Computed values

- hydrogenated amorphous silicon carbonitride (SiCN:H) with 39% H (modelled as Si36N22C28H54), reaction Si-N + HF → Si-F + H-N of one molecule with one Si-N bond, at one 1.77 Å bond picked for a low transition state, with the attacked Si bonded to 1 H and 3 N, and the leaving N to 1 H and 2 Si at angles of 114° and 126° to the bond, with the molecule beside it, before it reacts: r2SCAN+rVV10 (remark: the glass is a bond-switching model) Bader charge on Si at the site of attack 2.96 e, atoms-in-molecules (AIM) net charge of the leaving nitrogen -1.90 e, partial charge (Bader) on the molecule's F -0.81 e, atoms-in-molecules (AIM) net charge of the transferred hydrogen 0.70 e
- a-SiBCN (8 at.% H, Si<sub>28</sub>B<sub>24</sub>N<sub>54</sub>C<sub>8</sub>H<sub>10</sub> supercell), reaction Si-N + H2O → Si-OH + H-N of one molecule with one Si-N bond, at one 1.84 Å bond picked for a low transition state, with the attacked Si bonded to 4 N, and the leaving N to 3 Si at angles of 108° and 129° to the bond, before the molecule comes: r2SCAN+rVV10 (remark: the glass is a bond-switching model) Bader charge on Si at the site of attack 3.05 e, atoms-in-molecules (AIM) net charge of the leaving nitrogen -2.28 e
- a-SiC:H with 42 at.% H (modeled as Si<sub>40</sub>C<sub>44</sub>H<sub>60</sub>), reaction Si-H + HF → Si-F + H2 of one molecule with one Si-H bond, at one 1.49 Å bond picked as typical, with the attacked Si bonded to 2 H and 2 C, and the leaving H to 1 Si, at the transition state: r2SCAN+rVV10 (remark: the glass is a bond-switching model) Bader charge on Si at the site of attack 2.75 e, atoms-in-molecules (AIM) net charge of the leaving hydrogen -0.45 e, partial charge (Bader) on the molecule's F -0.77 e, atoms-in-molecules (AIM) net charge of the transferred hydrogen 0.37 e
- amorphous organosilicate dielectric (SiCOH) containing one -CH3 group per silicon atom (simulated as Si<sub>22</sub>C<sub>22</sub>O<sub>33</sub>H<sub>66</sub>), reaction Si-O + H2 → Si-H + H-O of one molecule with one Si-O bond, selected typical bond: 1.63 Å, target Si coordination: 3 O and 1 C, leaving O coordination: 2 Si, bond angle at that O: 148°, reported for the reaction's final state: r2SCAN+rVV10 (remark: the glass is a bond-switching model) Bader charge on Si at the site of attack 3.02 e, atoms-in-molecules (AIM) net charge of the leaving oxygen -1.45 e, Bader charge on the attacking H atom of the molecule -0.67 e, atoms-in-molecules (AIM) net charge of the transferred hydrogen 0.63 e
- low-k organosilicate glass (SiCOH) with a 2:3 CH3:Si ratio (Si<sub>27</sub>C<sub>18</sub>O<sub>45</sub>H<sub>54</sub> supercell), reaction Si-O + CH3OH → Si-OCH3 + H-O of one molecule with one Si-O bond, at one 1.63 Å bond picked for a low transition state and for a low product, with the attacked Si bonded to 4 O, and the leaving O to 2 Si at an angle of 126° to the bond, before the molecule comes: r2SCAN+rVV10 (remark: the glass is a bond-switching model) Bader charge on Si at the site of attack 3.26 e, atoms-in-molecules (AIM) net charge of the leaving oxygen -1.64 e
- organosilica glass (SiCOH) with Si:CH3 = 3:1 (model composition Si<sub>30</sub>C<sub>10</sub>O<sub>55</sub>H<sub>30</sub>), reaction Si-O + H2O → Si-OH + H-O of one molecule with one Si-O bond, before reaction, molecule next to a 1.6 Å scissile bond chosen as representative, where the attacked silicon has 4 O ligands and the leaving oxygen binds 2 Si at 164° to the bond: r2SCAN+rVV10 (remark: the glass is a bond-switching model) Bader charge on Si at the site of attack 3.28 e, atoms-in-molecules (AIM) net charge of the leaving oxygen -1.64 e, partial charge (Bader) on the molecule's O -1.26 e, atoms-in-molecules (AIM) net charge of the transferred hydrogen 0.64 e
- organosilicate glass (SiCOH) with CH2 as a quarter of its bridges (modelled as Si32C16O48H32), reaction Si-O + H2 → Si-H + H-O of one molecule with one Si-O bond, at one 1.63 Å bond picked for a low transition state, with the attacked Si bonded to 3 O and 1 C, and the leaving O to 2 Si at an angle of 127° to the bond, before the molecule comes: r2SCAN+rVV10 (remark: the glass is a bond-switching model) Bader charge on Si at the site of attack 3.15 e, atoms-in-molecules (AIM) net charge of the leaving oxygen -1.63 e
- H-free amorphous silicon oxycarbide with 9 at.% C (Si<sub>42</sub>C<sub>10</sub>O<sub>64</sub> model), reaction Si-O + H2 → Si-H + H-O of one molecule with one Si-O bond, at one 1.7 Å bond picked for a low transition state, with the attacked Si bonded to 3 O and 1 C, and the leaving O to 2 Si at an angle of 125° to the bond, before the molecule comes: r2SCAN+rVV10 (remark: the glass is a bond-switching model) Bader charge on Si at the site of attack 3.09 e, atoms-in-molecules (AIM) net charge of the leaving oxygen -1.61 e
- amorphous Si<sub>44</sub>N<sub>62</sub>H<sub>26</sub> (a model of SiN:H at 20 at.% H concentration), reaction Si-N + HF → Si-F + H-N of one molecule with one Si-N bond, at one 1.79 Å bond picked for a low transition state, with the attacked Si bonded to 1 H and 3 N, and the leaving N to 1 H and 2 Si at angles of 109° and 136° to the bond, in the product: r2SCAN+rVV10 (remark: the glass is a bond-switching model; the molecule falls apart with no barrier) Bader charge on Si at the site of attack 3.05 e, atoms-in-molecules (AIM) net charge of the leaving nitrogen -1.60 e, partial charge (Bader) on the molecule's F -0.88 e, atoms-in-molecules (AIM) net charge of the transferred hydrogen 0.44 e
- fluorosilicate glass (SiOF) with 7% F (modelled as Si36F8O68), reaction Si-O + NH3 → Si-NH2 + H-O of one molecule with one Si-O bond, at one 1.63 Å bond picked for a low transition state and for a low product, with the attacked Si bonded to 4 O, and the leaving O to 2 Si at an angle of 123° to the bond, before the molecule comes: r2SCAN+rVV10 (remark: the glass is a bond-switching model) Bader charge on Si at the site of attack 3.26 e, atoms-in-molecules (AIM) net charge of the leaving oxygen -1.63 e